DFT results

| Formula | Symmetry | Method | Drude plasma energy ħΩ_p [eV] | RMS Fermi velocity [×10⁵ m/s] | ρ0λ product [×10⁻¹⁶ Ω m²] | Lowest free-carrier plasma energy [eV] | ωp,max [eV] | Resistivity–mean free path product along the best axis [×10⁻¹⁶ Ω m²] |
|---|---|---|---|---|---|---|---|---|
| YbRhCu | Imma, #74 | DFT-r2SCAN | 2.93 | 1.74 | 12.8 | 2.56 | 3.52 | 10.5 |
| Ba2SrGa2Sn2 | Immm | DFT-r2SCAN | 2.13 | 4.56 | 50.9 | 0.91 | 2.91 | 28.1 |